compound & symmetry & system & method & remark & result \\
\hline
monoclinic zirconium oxide & - & Au_Zr, μ_tot(q = 0) = 1 μB, μ_tot(q = -1) = 0 μB & hybrid DFT (HSE06) & one charge is never the lowest (negative U); such values missed their lab check & effective phonon energy (charge 0, along the 0/-1 configuration coordinate) 34 meV; relaxation energy (charge -1, from the geometry of charge 0) 1.48 eV; Huang Rhys factor (charge -1, from the geometry of charge 0) 36; effective phonon energy (charge -1, along the 0/-1 configuration coordinate) 37 meV; emission width at 0 K (electron capture at charge 0) 0.62 eV \\
hexagonal gallium(III) nitride & - & Al_Ga-Li_Ga complex, μ_tot(q = +1) = 3 μB, μ_tot(q = 0) = 2 μB & DD-r2SCAN & the same atoms are lower as another defect; the spin is unsure; such values missed their lab check & effective phonon energy (charge +1, along the +1/0 configuration coordinate) 34 meV; relaxation energy (charge 0, from the geometry of charge +1) 0.64 eV; Huang Rhys factor (charge 0, from the geometry of charge +1) 14; effective phonon energy (charge 0, along the +1/0 configuration coordinate) 39 meV \\
zinc-blende ZnS & F-43m, #216 & N_S, μ_tot(q = +1) = 0 μB, μ_tot(q = 0) = 1 μB & DD-r2SCAN & it has rearranged away from the named sites; one vibration describes it poorly; such values missed their lab check & effective phonon energy (charge +1, along the +1/0 configuration coordinate) 44 meV; Huang Rhys factor (charge 0, from the geometry of charge +1) 120; effective phonon energy (charge 0, along the +1/0 configuration coordinate) 30 meV; emission width at 0 K (electron capture at charge +1) 0.23 eV \\
rhombohedral perovskite lanthanum aluminum oxide & - & V_La, μ_tot(q = -2) = 1 μB, μ_tot(q = -3) = 0 μB & HISS & such values missed their lab check & effective phonon energy (charge -2, along the -2/-3 configuration coordinate) 23 meV; relaxation energy (charge -3, from the geometry of charge -2) 1.53 eV; Huang Rhys factor (charge -3, from the geometry of charge -2) 54; effective phonon energy (charge -3, along the -2/-3 configuration coordinate) 24 meV; emission width at 0 K (electron capture at charge -2) 0.54 eV \\
alpha-aluminium oxide & R-3c, #167 & N_O, μ_tot(q = +4) = 1 μB, μ_tot(q = +3) = 0 μB & hybrid DFT (HSE06) & it has rearranged away from the named sites; the same atoms are lower as another defect; an unsure charge correction; such values missed their lab check & effective phonon energy (charge +4, along the +4/+3 configuration coordinate) 59 meV; relaxation energy (charge +3, from the geometry of charge +4) 1.86 eV; Huang Rhys factor (charge +3, from the geometry of charge +4) 28; effective phonon energy (charge +3, along the +4/+3 configuration coordinate) 60 meV; emission width at 0 K (electron capture at charge +4) 0.85 eV \\
c-indium sesquioxide & - & F_i-H_i complex, μ_tot(q = +1) = 1 μB, μ_tot(q = 0) = 0 μB & HISS & such values missed their lab check & effective phonon energy (charge +1, along the +1/0 configuration coordinate) 25 meV; relaxation energy (charge 0, from the geometry of charge +1) 1.31 eV; Huang Rhys factor (charge 0, from the geometry of charge +1) 41; effective phonon energy (charge 0, along the +1/0 configuration coordinate) 29 meV; emission width at 0 K (electron capture at charge +1) 0.52 eV \\
fluorite calcium fluoride & - & O_F, μ_tot(q = +1) = 0 μB, μ_tot(q = 0) = 1 μB & DFT (r2SCAN) & one vibration describes it poorly; such values missed their lab check & effective phonon energy (charge +1, along the +1/0 configuration coordinate) 65 meV; Huang Rhys factor (charge 0, from the geometry of charge +1) 160; effective phonon energy (charge 0, along the +1/0 configuration coordinate) 30 meV; emission width at 0 K (electron capture at charge +1) 1.26 eV \\
hexagonal germanium oxide & - & V_Ge, N↑ − N↓ equivalent to 1 μB at q = -1 and 0 μB at q = -2, higher-lying local minimum at q = -1 & DFT (r2SCAN) & one charge is never the lowest (negative U); one vibration describes it poorly; such values missed their lab check & effective phonon energy (charge -1, along the -1/-2 configuration coordinate) 21 meV; Huang Rhys factor (charge -2, from the geometry of charge -1) 34; effective phonon energy (charge -2, along the -1/-2 configuration coordinate) 44 meV \\
zinc-blende GaP & F-43m & Sn on P's site, net spin 2 μB at charge +1 and 1 μB at charge 0 & DFT (r2SCAN) & the spin is unsure; such values missed their lab check & effective phonon energy (charge +1, along the +1/0 configuration coordinate) 18 meV; relaxation energy (charge 0, from the geometry of charge +1) 0.16 eV; Huang Rhys factor (charge 0, from the geometry of charge +1) 6.7; effective phonon energy (charge 0, along the +1/0 configuration coordinate) 22 meV; emission width at 0 K (electron capture at charge +1) 0.16 eV \\
tetragonal strontium titanium oxide & - & Pt_Ti, μ_tot(q = +1) = 1 μB, μ_tot(q = 0) = 0 μB & DFT (r2SCAN) & depends on the cell's size; may include a distortion of the host itself; such values missed their lab check & effective phonon energy (charge +1, along the +1/0 configuration coordinate) 37 meV; relaxation energy (charge 0, from the geometry of charge +1) 0.70 eV; Huang Rhys factor (charge 0, from the geometry of charge +1) 13; effective phonon energy (charge 0, along the +1/0 configuration coordinate) 41 meV; emission width at 0 K (electron capture at charge +1) 0.49 eV \\